Computed values

HISS gives the (10-10) surface of CdCN2 in R-3m (6.1 Å film) an EA of 4.20 eV.
SG4 gives the (110) facet of Ag2Br4Pb in #12 (d_slab = 8.5 Å) an EA of 3.36 eV.
DFT (PBEsol) gives the (110) facet of Ag4CuZn5 in #123 (d_slab = 8.4 Å) an electron work function of 4.56 eV.
r2SCAN meta-GGA gives the (10-11) surface of Al in R-3m (12.2 Å film) a calculated band gap of 0.00 eV. In the lab, bulk Al (Fm-3m) shows a band gap of 0 eV (a metal, no gap).
HSE06 hybrid DFT predicts that FeNi4Pd6Ru in #12 has a calculated band gap of 0.00 eV.
HSE06 hybrid DFT gives a (10-10) film of KCoCl3 (about 12 Å thick (on the ordered crystal's own axes), with Rb for the outermost K) (remark: doubtful) an EA of 2.47 eV.
HSE06 hybrid DFT predicts that Zr13Re2Te12 in P1 (close pair) has a near-Fermi-level density of states (DOS, window half-width ≈ 0.4 eV) of 0.454 states/eV per atom.
DFT (PBEsol) gives neutral interstitial Cl in Cl3CrRb in #2 (30-atom host supercell, chemical potentials taken from the elemental phases) (remark: not the ground state) a formation enthalpy of -1.26 eV.